With hybrid DFT (HSE06), we obtain for a (11-20) slab of CuInSn (space group R-3m, rhombohedral) (8.9 Å film) a density of states within about 0.2 eV of the Fermi energy of 0.276 states/eV per atom.
With DFT (r2SCAN), we obtain for the (010) surface of InBi (space group Pmmn) (14.1 Å film) (remark: doubtful) a density of states within about 0.2 eV of the Fermi energy of 0.497 states/eV per atom.
Calculations on a (110) slab of MgSc3Pd2 (space group P4/mmm, tetragonal) (9.5 Å film) with DFT (PBEsol) yield a density of states within about 0.2 eV of the Fermi energy of 0.968 states/eV per atom.
Calculations on a (100) slab of BaScSn (space group P4/nmm, tetragonal) (5.0 Å film) with DFT (PBEsol) yield a density of states within about 0.2 eV of the Fermi energy of 1.813 states/eV per atom.
With WC, we obtain for Y3Au2Ag3 (space group P-62m, hexagonal) a density of states within about 0.2 eV of the Fermi energy of 0.589 states/eV per atom.
Calculations on a (110) slab of TiNi4 (space group I4/m, tetragonal) (7.9 Å film) with DFT (r2SCAN) yield a density of states within about 0.2 eV of the Fermi energy of 0.969 states/eV per atom.
Calculations on Sc5SiTe4 (space group I4/m, tetragonal) with DFT (LDA) yield a density of states within about 0.2 eV of the Fermi energy of 0.619 states/eV per atom.
With DFT (PBEsol), we obtain for a (0001)-oriented slab of Sc3Rh2 (about 11 Å thick, with Hf for the outermost Sc) a density of states within about 0.2 eV of the Fermi energy of 0.793 states/eV per atom.